Calculated properties

Calculations on the (001) surface of SiGe in Pmma (11.2 Å film, hydrogen-capped) with PBE yield an E$_{vac}$ − E$_{CBM}$ of 3.7 eV.